PBEsol on r2SCAN geometries predicts that the recoil ejection of SiH from the surface of 4H-polytype SiC(0001) with a full layer of H, one on each top Si atom (kick 25° from the outward normal at a random open azimuth to the group SiH as a whole, which has 3 Si-C bonds to the surface and whose Si lies 1.49 Å below the highest atom, 0.98 nm² cell at 0 K) (remark: not checked against measurements) has a ΔE for removal of neutral SiH to infinity (all atoms frozen) of 10.71 eV. r2SCAN+rVV10//rev-vdW-DF2 gives the reaction SiH2Cl2* → SiH2Cl* + Cl* on Ru/Si-terminated CsCl-type RuSi(110) precovered with 6.2 CO per nm² (0.97 nm² cell) (remark: the same calculation in rev-vdW-DF2 missed its lab check on clean surfaces' barriers) an E_a from the adsorbed reactant of 1.00 eV, a TS energy vs. gas-phase reactant of -0.30 eV and a TS energy shift, covered minus clean surface, gas-referenced of 0.57 eV. r2SCAN gives an In atom (bonded to 5 O; 3.48 Å from the defect) at an O vacancy holding one H (charge -1; as H on metal; the missing O was bonded to 1 In and 3 Zn; nearest metals Zn at 1.5 Å, Zn at 1.9 Å, In at 2.2 Å, Zn at 2.7 Å and Zn at 2.9 Å) in a-InZnO (In:Zn = 1:3) (remark: not checked against measurements; a learned potential made the glass; it may ionize in a larger cell; metals trap two of the electrons, and in HSE06 such forms are almost never as stable as charge +1; without the cell's charged background, about 0.2 eV higher per unit of positive charge; with the core hole its sign may differ) an initial-state In 1s core-level binding energy shift relative to the In average in the defect-free film of 0.10 eV and a ΔE_B(In 1s, initial state) with respect to the same site in the defect-free cell of -0.02 eV. r2SCAN+rVV10 predicts that the reaction WCl5 → WCl4* + Cl* (dissociative adsorption) on bare monoclinic HfO2(-111) (in-plane supercell area 1.31 nm²) has a formed W-O bond length in the final state (FS) of 1.77 angstrom and a formed Cl-Hf bond length in the final state (FS) of 2.40 angstrom. HSE06-D3(BJ)//r2SCAN+rVV10 with a ωB97M-V cluster correction gives the etch step (*C)2(*CH)CH + CH3(g) → (*C)2(*CH)C• + CH4(g) (CH3• taking H) on diamond(100)-(2×1), with one H on each dimer atom (A_cell = 1.01 nm²) (remark: not checked against measurements) a pre-reaction adsorption energy (negative = favorable) of -0.11 eV, an energy of the separated products relative to the separated reactants of -0.04 eV, a reaction energy ΔE_r (free reactants to adsorbed products, desorption excluded) of -0.18 eV and a desorption energy E_des of the volatile product of 0.14 eV. r2SCAN ΔSCF on r2SCAN+rVV10 geometries gives a Cl atom (in Cl3OW; bonded to W, and to 2 Co of the surface) of reacted WOCl4 (split into Cl3OW (on Co) and Cl (on Co)) on clean Co(0001) surface (adsorbate coverage of 1.19 per nm²) (remark: not checked against measurements; other products may be lower) a ΔBE(Cl 2p3/2) vs. Cl bonded to W in WOCl4(g) (adsorbate-free surface work function Φ added) of -2.18 eV, a Cl 2p3/2 BE shift, initial-state part (adsorbate-free surface WF added, reference: Cl bonded to W in gas-phase WOCl4) of 0.38 eV and an electronic relaxation part of the work-function-corrected chlorine 2p3/2 XPS shift vs. Cl attached to W in WOCl4 vapour (Φ of the adsorbate-free surface added) of -2.56 eV. RPBE//r2SCAN+rVV10 predicts that the reaction Sc* + 3 F* + 3 HNMe2(g) → Sc vacancy + Sc(NMe2)3(g) + 3 HF(g) at a top Sc atom (originally bonded to 5 F) on ScF3(100) at its fivefold site (1.62 nm² cell) (remark: r2SCAN+rVV10 missed its lab check on which materials etch; includes a rearrangement of the surface; the vacancy's form may be peculiar to r2SCAN+rVV10) has an overall energy of reaction per atom etched of 8.91 eV. r2SCAN+rVV10 predicts that the reaction OH* + H* → O* + H2(g) (elimination from an adsorbed fragment; the group's H leaves with the other site's H) at two bonded surface atoms (In-OH and N-H) on otherwise bare InN(10-10) (in-plane supercell area 1.61 nm²) (remark: the path's product lies well above the lowest; the surface rearranged as it relaxed) has a change in zero-point energy on reaction to the separated products of -0.33 eV. r2SCAN+rVV10 gives monoclinic (P21/c) HfO2 with Se on 3.12% of the anion sites (stress-free, Hf32O62Se2 cell) an effective coordination number of Hf of 6.6, an average bond length of Hf of 2.137 angstrom, an effective coordination number of O of 3.4, an average bond length of O of 2.135 angstrom, an effective coordination number of Se of 3.4 and an average bond length of Se of 2.561 angstrom. r2SCAN+rVV10 on rescaled rev-vdW-DF2 geometries predicts that inward diffusion of O at the W(100) surface (1.2 O atoms/nm², from its most stable site up to 2.15 Å deep to that 2.15 to 4.3 Å deep) (remark: the same calculation in rev-vdW-DF2 missed its lab check) has an effective barrier for the overall process, ZPE not included of 0.52 eV. LAK on r2SCAN geometries gives an O atom (bonded to 3 Ga; 2.73 Å from the defect) at an O vacancy holding one H (charge +1; as H on metal; the missing O was bonded to 3 Ga; nearest metals Ga at 1.8 Å, Ga at 1.8 Å, Ga at 2.0 Å, Zn at 2.9 Å and Ga at 3.0 Å) in amorphous Ga-Zn oxide (Ga:Zn = 5:1) (remark: such values missed their lab check; a learned potential made the glass) a ¹⁷O QCC (C_Q) of 3.95 MHz. HSE06 on r2SCAN geometries gives an O atom (bonded to 1 In and 2 Ga; 3.45 Å from the defect) at interstitial H (charge -1; as a hydroxyl; nearest metals Ga at 2.3 Å, In at 2.6 Å, In at 2.8 Å, In at 2.8 Å and Ga at 3.0 Å) in a-InGaZnO (In:Ga:Zn = 3:1:2) (remark: such values missed their lab check; a learned potential made the glass; it may ionize in a larger cell; metals trap two of the electrons, and in HSE06 such forms are almost never as stable as charge +1) a ¹⁷O QCC (C_Q) of 5.42 MHz. B3LYP-D4/C-PCM with no outer waters gives [B(H3SiO4)2(OH)] (solvent: water) (trigonal planar, singlet, ligand bound by 2 O, protonated at O ×6; ligand, in any protonation state: silicate) a d(O–H) of the most positively charged hydrogen of 0.970 angstrom, a zero-point energy correction of 305.7 kJ mol⁻¹ and a B coordination number of 3. PBEsol on HSE06 geometries gives an O vacancy with 2 La in place of Hf and Zr beside it (charge 0; 0.8 Å into the orthorhombic Hf0.5Zr0.5O2 from the interface; nearest its centre are La at 1.8 Å, O at 1.9 Å and La at 2.1 Å) in a stack of orthorhombic-phase (100) Hf0.5Zr0.5O2 on top of a-SiO2 (remark: atoms' shifts narrowly missed their lab check; one small model of the interface; the alloy is an ordered stand-in; includes a wider rearrangement of the stack; atoms move off their sites) a defect-induced initial-state ΔE_B(O 1s) for one atom at a distance of 5.2 Å from the defect center of 0.09 eV. r2SCAN ΔSCF on r2SCAN+rVV10 geometries predicts that an N atom (bonded to 2 C and Hf; one of 3 alike) of intact adsorbed Hf(NMe2)4 on AlN(10-10), with one F on each top Al and one H on each top N (adsorbate coverage of 1.08 per nm²) (remark: not checked against measurements) has a N 1s core-level shift with respect to N bound to 2 C and Hf in gas-phase Hf(NMe2)4 of 0.63 eV, an initial-state (IS) shift of the N 1s core-electron binding energy from that of N attached to 2 C and Hf in gaseous Hf[N(CH₃)₂]₄ of 1.44 eV and a core-hole screening contribution to the N 1s core-level shift with respect to N bound to 2 C and Hf in gas-phase TDMAH of -0.81 eV. ωB97M-V//ωB97X-D3(BJ) predicts that the homogeneous gas reaction in which RhF6 and TiCl4 swap ligands to yield RhClF5 and TiCl3F (remark: not checked against measurements) has a heat of reaction ΔH at 298 K of -80.3 kJ mol⁻¹, a ΔG of reaction at 100 °C and 1 bar of -95.4 kJ mol⁻¹, a ΔG of reaction at 200 °C and 1 bar of -99.4 kJ mol⁻¹, a ΔG of reaction at 300 °C and 1 bar of -103.4 kJ mol⁻¹ and a ΔG of reaction at 400 °C and 1 bar of -107.5 kJ mol⁻¹. PBEsol ΔSCF on HSE06 geometries predicts that a Hf atom (bonded to 6 O at 1.97 to 2.20 Å; 4.9 Å into the amorphous HfO2 from the SiO2/HfO2 interface nearest the channel's upper face) in a stack of HfO2/SiO2 on strained Si0.5Ge0.5(001) with the in-plane lattice constant of Si (remark: atoms' shifts narrowly missed their lab check; one small model of the interface; the alloy is an ordered stand-in; a final state kept from drawing electrons into an empty level; the frozen core made Hf's shifts 21% too large in test molecules) has a Hf 4f binding energy shift relative to the average inside the amorphous HfO2 of 0.05 eV, an initial-state Hf 4f CLS (vs. a-HfO2 interior average) of 0.07 eV and a final-state part of the Hf 4f CLS (vs. a-HfO2 interior mean) of -0.02 eV. harmonic transition-state theory on RPBE//rev-vdW-DF2 predicts that the reaction Ru(chd)(CO)3* → Ru(cyclo[CH2CHCHCHCHCH])(CO)3* + H* on Al-terminated RuAl(100) precovered with 22.3 Ru per nm² (1.61 nm² cell, chd: 1,3-cyclohexadiene) (remark: the surface itself rearranges; may include the slab's own magnetism; the layer rearranges into a higher form than its reference, and a lower one may exist; an adsorbate's ring lies on the surface, and has nearly left its metal; it may split as it lands; the program warned about an electronic state; the search may have missed a lower arrangement of the layer; may be too fast, as any rise to the separated fragments isn't counted; further bonds break past the saddle) has a log10 of the rate constant of the forward reaction in s⁻¹ at 200 °C of 7.9, a log10 of the rate constant of the forward reaction in s⁻¹ at 300 °C of 8.8 and a log10 of the rate constant of the forward reaction in s⁻¹ at 400 °C of 9.4. r2SCAN gives an In atom (bonded to 5 O; 2.74 Å from the defect) at an O vacancy (charge 0; the missing O was bonded to 2 In and 1 Ga; nearest metals In at 1.5 Å, Ga at 1.7 Å, Zn at 2.5 Å, In at 2.7 Å and Ga at 3.0 Å) in low-density a-InGaZnO4 model with ρ = 4.75 g·cm⁻³ (remark: not checked against measurements; a learned potential made the glass; includes a lasting rearrangement of the glass; with the core hole its sign may differ) an initial-state In 1s core-level binding energy shift relative to the In average in the defect-free film of 0.01 eV and a ΔE_B(In 1s, initial state) with respect to the same site in the defect-free cell of 0.21 eV. HSE06 on r2SCAN+rVV10 geometries gives a T-phase CdBr2 homobilayer with parallel AA stacking (stacking listed bottom to top, anions in uppercase) (remark: not checked against measurements) an E_VBM(Γ) − E_vac (top side) of -7.985 eV, a VBM weight on layer 1 from the bottom of 50 %, a VBM weight on layer 2 from the bottom of 50 %, a conduction band minimum at Γ relative to the top vacuum level of -3.679 eV, a fraction of the CBM state localized on layer 1 from the bottom of 50 % and a fraction of the CBM state localized on layer 2 from the bottom of 50 %. HSE06 ΔSCF on r2SCAN+rVV10 geometries gives a C atom (in a molecule with no bond to the surface; bonded to 3 H and N; one of 4 alike) of intact adsorbed Hf(NEtMe)4 on (101) surface of α-cristobalite SiO2 bearing 2.4 trimethylsiloxy and 2.4 OH groups per square nanometer (adsorbate coverage of 0.61 per nm²) (remark: not checked against measurements; one of several forms of this termination) a C 1s CLS referenced to C bonded to 3 H and N in free Hf(NMeEt)4, average of 4 like atoms of -0.86 eV. r2SCAN predicts that Ta on Hf's site next to interstitial O in HfZrO4 in Pc (polar orthorhombic phase, Hf and Zr in alternate (001) planes, charge +1, on the O site with 2 Zr at 2.04 to 2.16 Å and 1 Hf at 2.13 Å) (remark: such values missed their lab check, which had only other elements) has an initial-state Zr 3d core-level binding energy shift relative to the pristine crystal for an atom 2.7 Å from the defect center of 0.10 eV, an initial-state Zr 3d core-level binding energy shift relative to the pristine crystal for an atom 2.9 Å from the defect center of 0.13 eV, an initial-state Hf 4f core-level binding energy shift relative to the pristine crystal for an atom 3.5 Å from the defect center of 0.32 eV and an initial-state Hf 4f core-level binding energy shift relative to the pristine crystal for an atom 3.9 Å from the defect center of 0.19 eV. HSE06 gives a Mn atom occupying a Zn lattice site in MgZn7Se8 in F-43m (chemically ordered alloy, 4b site, 4 Se neighbors, mean bond length 2.47 Å) (remark: this method missed its lab check) a single stable charge state of the dopant of 0.00 e. r2SCAN gives an As atom occupying a Te lattice site complexed with a H interstitial defect in zinc-blende CdTe (most favourable atomic arrangement for each defect charge) (remark: not checked against measurements) a lowest principal elastic dipole moment at charge 0 (positive sign: defect expands the lattice) of 0.0 eV, an intermediate principal elastic dipole component, charge 0 (sign convention: positive = expansive) of 0.0 eV and a maximum eigenvalue of the elastic dipole tensor P_ij for q = 0 (positive = expansive) of 0.6 eV.